Simulation summary

amorphous In-Ga-Zn-O (In:Ga:Zn = 2:3:1), Ga atom (bonded to 5 O; 3.71 Å from the defect) at interstitial H (charge -1; as H on metal; nearest metals Ga at 1.6 Å, In at 1.9 Å, Ga at 2.9 Å, In at 3.3 Å and Ga at 3.4 Å) by r²SCAN (remark: not checked against measurements; a learned potential made the glass; usually not the lowest form at this charge; includes a lasting rearrangement of the glass; without the cell's charged background, about 0.2 eV higher per unit of positive charge; with the core hole its sign may differ) => Ga 1s binding energy shift without final-state effects, relative to the Ga average in the defect-free film -0.30 eV, initial-state chemical shift of the Ga 1s XPS binding energy from the same atom's defect-free value 0.13 eV
amorphous In-Ga-Zn-O (In:Ga:Zn = 1:2:1), Ga atom (bonded to 4 O; 3.33 Å from the defect) at an O vacancy holding one H (charge -1; as H on metal; the missing O was bonded to 1 In and 2 Ga; nearest metals Ga at 1.9 Å, In at 2.0 Å, Ga at 2.5 Å, Zn at 2.7 Å and In at 3.1 Å) by r²SCAN (remark: not checked against measurements; a learned potential made the glass; metals trap two of the electrons, and in HSE06 such forms are almost never as stable as charge +1; includes a lasting rearrangement of the glass; without the cell's charged background, about 0.2 eV higher per unit of positive charge; with the core hole its sign may differ) => Ga 1s binding energy shift without final-state effects, relative to the Ga average in the defect-free film 0.06 eV, initial-state chemical shift of the Ga 1s XPS binding energy from the same atom's defect-free value 0.06 eV